We ran r2SCAN meta-GGA on the ErFe2Co2B(0 1 0) surface (space group Cmm2, orthorhombic) and found that its surface energy is 2.2 J m⁻². When AlB (space group R-3m, rhombohedral) is calculated with r²SCAN, from the Fermi surface, the direction-averaged plasma frequency is 9.80 eV. When ordered In0.5Ga0.5O (space group R-3m, rhombohedral) is calculated with Boltzmann equation in the hybrid HSE06, the proportion of lattice thermal conductivity due to interband phonon tunnelling at 300 K (Boltzmann transport, HSE06) is 0.98 % and the average phonon linewidth-to-frequency ratio at 300 K from the Boltzmann transport equation with HSE06 is 1.82 %. We ran HSE06 hybrid DFT on PbAl2O4 (space group Ama2, orthorhombic) (temperature: 300) and found that its HSE06 lattice thermal conductivity κ_lat in the c direction at 300 K from the phonon Boltzmann equation is 1.90 W/(m K). When PtGeSe (space group Pca2_1, orthorhombic) is calculated with r2SCAN meta-GGA, the theoretical density is 10.33 g/cm³, the energy above the convex hull of competing phases is -187 meV/atom and the E_coh is 4.65 eV atom⁻¹. When it is measured, the density is 10.57 g/cm³ (X-ray density). We ran r2SCAN meta-GGA on MnFeGe2 (space group P2_1, monoclinic) and found that its bulk modulus B_0 is 92 GPa. When the Sr2Al2Si3(1 0 -1) surface (space group C2/m, monoclinic) is calculated with r2SCAN meta-GGA, the surface energy is 0.7 J m⁻². When matlockite-type SrClF is calculated with Boltzmann equation in r²SCAN, the relative coherence contribution to the lattice thermal conductivity at 300 K (BTE, r2SCAN) is 4.65 %, the ratio of κ_L in the most conductive direction to that in the least conductive at 300 K (Boltzmann transport, r²SCAN) is 1.86, the minimum principal component of κ_ph(300 K) from the BTE at the r²SCAN level is 2.08 W/(m K), the r2SCAN BTE mode-averaged phonon linewidth normalized by frequency at 300 K is 2.29 % and the average lattice thermal conductivity at 300 K (r2SCAN) is 3.28 W/(m K).